Calculated properties

monoclinic Sb4SSeTe4 [No. 6], sheet, 2-layer stack / HSE06@PBE (remark: doubtful) / CBM depth below vacuum 4.91 eV
triclinic Bi2Sb2STe5 [No. 1], V_Te[0] (site 1 of 5), 30-atom supercell / HSE06@PBE / calculated widest gap in the density of states around EF 0.382 eV / calculated HOMO-LUMO energy gap ΔEHL 0.382 eV
Al4Te2SeS, sheet / DFT-LDA (remark: doubtful) / ionization energy 5.20 eV
trigonal SiSn [No. 156] / DFT-LDA / calculated energy gap 0.00 eV
monoclinic yttrium niobium oxide (YNbO4) [No. 13], H_i[0], pure-element reservoirs, 24-atom supercell / PET-OMat-S (machine-learned potential) / E_form 0.95 eV
Cs4Li2InGaCl12 [I4/mmm] / PW91 (remark: doubtful: it includes the strain energy of another functional's geometry) / formation energy per atom -1.89 eV atom⁻¹
zincblende GaSb (110), d_slab = 8.6 Å / DFT (PBEsol) / mean nearest-neighbour distance 2.637 angstrom / slab thickness between the outermost nuclei 7.074 angstrom / shortest interatomic distance 2.626 angstrom
SnPbFeTaO6 [F-43m] / DFT (PBE) (remark: not the ground state) / maximum spin magnetic moment on a single atom 3.983 Bohr magnetons / electronic DOS in a window of about ±0.4 eV centered on the Fermi energy 0.175 states/eV per atom / electron spin polarization in an energy window around EF -5.16 %